Computed values

HfZrAg<sub>10</sub> in #139 by DFT (LDA) → formation energy -0.02 eV/atom
SbAsV2O8 in P2, no. 3 by LAK (remark: doubtful: it includes the strain energy of another functional's geometry) → formation energy -2.09 eV/atom
CsRbAuP in #40 by DFT-PBEsol → formation energy -0.45 eV/atom
Nb<sub>3</sub>Se<sub>2</sub> in #139 by RPA@r2SCAN (remark: doubtful: it includes the strain energy of another functional's geometry) → formation energy -0.68 eV/atom
GeSiS<sub>4</sub> in #82 by DFT-PBEsol → formation energy -0.51 eV/atom
BaRhSnGe2 in I4mm by DFT-HSE06 → formation energy -0.62 eV/atom
RuSi4P4 in P1 by rSCAN (remark: doubtful: it includes the strain energy of another functional's geometry) → formation energy -0.40 eV/atom
Na<sub>2</sub>HfBr<sub>6</sub> in #12 by DFT-PBEsol → formation energy -1.61 eV/atom
Pd<sub>4</sub>AuCu in #123 by PET-MAD-S 1.6 (machine-learned potential) → formation energy -0.06 eV/atom
CaLa<sub>2</sub>Al<sub>2</sub> in #65 by rVV10 (remark: doubtful: it includes the strain energy of another functional's geometry) → formation energy -0.25 eV/atom
rubidium hexafluororuthenate(V) (RbRuF<sub>6</sub>) in #166 by DFT-HSE06 → formation energy -2.28 eV/atom
Rb<sub>2</sub>BaCd<sub>2</sub>O<sub>4</sub> in #12 by MACE-MPA-0+D3(BJ) (machine-learned potential) → formation energy -1.60 eV/atom
Ti<sub>2</sub>CN in #164 by SCAN+rVV10 (remark: doubtful: it includes the strain energy of another functional's geometry) → formation energy -1.56 eV/atom
LuAsS<sub>2</sub> in #8 by DFT-r2SCAN → formation energy -1.45 eV/atom
Hf<sub>2</sub>CoPdGe<sub>2</sub> in #156 by MACE-MPA-0 (machine-learned potential) → formation energy -0.68 eV/atom
RbH<sub>2</sub>SI in #51 by DFT-HSE06 → formation energy -0.78 eV/atom
ScGaN<sub>2</sub> in #31 by DFT-r2SCAN → formation energy -1.19 eV/atom
HfRhPtSi in #119 by DFT-HSE06 → formation energy -0.96 eV/atom
Pd<sub>2</sub>AuGaSn in #156 by optB88-vdW → formation energy -0.29 eV/atom
Zr<sub>2</sub>PdH<sub>2</sub> in #139 by DFT-PBEsol → formation energy -0.62 eV/atom
InAg<sub>2</sub>Sb in #166 by PET-OMat-S (machine-learned potential) (remark: doubtful: it relaxed to a cell whose proportions differ from the given one's by over 8%) → formation energy 0.08 eV/atom
NaAuAl<sub>2</sub>Se<sub>4</sub> in #82 by DFT-r2SCAN → formation energy -0.88 eV/atom
Mg<sub>2</sub>PtAg in #225 by DFT-PBEsol → formation energy -0.55 eV/atom
L12 NbZn3 in Pm-3m by DFT-PBEsol → formation energy -0.18 eV/atom